Calculated properties

When a (010)-oriented surface of monoclinic CoPdSi₂ in #11 (8.2 Å film) is calculated with GGA-PBE, the density of states within about 0.2 eV of the Fermi level is 0.522 states/eV per atom.
We ran GGA-PBEsol on a (010)-oriented surface of orthorhombic ZrP₂ in #62 (3.5 Å film) (remark: doubtful) and found that its density of states within about 0.2 eV of the Fermi level is 0.298 states/eV per atom.
We ran GGA-PBEsol on a (11-20)-oriented surface of L11 NiCu (6.2 Å film) and found that its density of states within about 0.2 eV of the Fermi level is 1.108 states/eV per atom, its spin polarisation near the Fermi level is -45.70 % and its largest spin moment on one atom is 0.465 μB.
We ran GGA-PBEsol on orthorhombic VNbO₄ in #44 (remark: doubtful) and found that its density of states within about 0.2 eV of the Fermi level is 0.218 states/eV per atom and its spin polarisation near the Fermi level is 85.60 %.
When the (001) surface of rock-salt TiN in Fm-3m (8.3 Å film) is calculated with rev-vdW-DF2, the density of states within about 0.2 eV of the Fermi level is 0.533 states/eV per atom.
We ran LDA (VWN) on tetragonal TiNbCN in #123 and found that its density of states within about 0.2 eV of the Fermi level is 0.378 states/eV per atom and its mean Fermi velocity is 7.236 10⁵ m/s.
When a (100)-oriented surface of tetragonal PbSi₂Ge₃ in #119 (8.2 Å film) is calculated with GGA-PBE, the density of states within about 0.2 eV of the Fermi level is 0.321 states/eV per atom.
When a (10-10)-oriented surface of hexagonal ZrN in #194 (11.0 Å film) is calculated with LDA, the density of states within about 0.2 eV of the Fermi level is 0.393 states/eV per atom.
We ran GGA-PBE on Co2PtPd in Pmmm and found that its density of states within about 0.2 eV of the Fermi level is 1.204 states/eV per atom, its mean Fermi velocity is 2.968 10⁵ m/s, its spin polarisation near the Fermi level is -70.28 %, its shear modulus (Hill average) is 94.78 GPa, its Young's modulus (Hill average) is 244.8 GPa and its largest spin moment on one atom is 1.912 μB.
When PtAu3 in C2/m is calculated with RPBE, the density of states within about 0.2 eV of the Fermi level is 0.386 states/eV per atom and the mean Fermi velocity is 7.835 10⁵ m/s.
We ran GGA-PBEsol on a (111)-oriented surface of fcc Rh (10.9 Å film) (remark: doubtful: the k-mesh, or the interpolation on it, may be too coarse) and found that its density of states within about 0.2 eV of the Fermi level is 1.522 states/eV per atom.
We ran GGA-PBEsol on PdSn4 in Ccce and found that its density of states within about 0.2 eV of the Fermi level is 0.332 states/eV per atom.